DFT results

TM predicts that Ag5Cu in P4/mmm has a formation energy of 0.04 eV per atom. PBEsol predicts that HgIn4P4Te in R3m has a formation energy of -0.17 eV per atom. r2SCAN gives orthorhombic LaLu2TaO7 in Cmcm a formation energy of -3.74 eV per atom. r2SCAN predicts that monoclinic Nb2GeO6 in C2/c has a formation energy of -2.58 eV per atom. TPSS gives tetragonal SrCaPd8Sn4 in I422 (remark: doubtful: it includes the strain energy of another functional's geometry) a formation energy of -0.67 eV per atom. PBEsol predicts that triclinic Ag2BiGaSe4 in P-1 (P-1 order) has a formation energy of -0.29 eV per atom. r2SCAN gives trigonal Fe2Al3 in P-3m1 (remark: not the ground state; doubtful) a formation energy of -0.17 eV per atom. HSE06 gives monoclinic Cd4Pd6SnPb in C2/m a formation energy of -0.57 eV per atom. PBEsol gives rhombohedral Au3TaS3Te in R3m a formation energy of -0.33 eV per atom. r2SCAN gives triclinic CaMg3Ti4N8 in P1 a formation energy of -1.55 eV per atom. rev-vdW-DF2 predicts that tetragonal BiSbOS2 in P4/nmm has a formation energy of -0.79 eV per atom. LDA gives rhombohedral BaPb2Ta2O8 in R3m (remark: doubtful: it includes the strain energy of another functional's geometry) a formation energy of -2.56 eV per atom.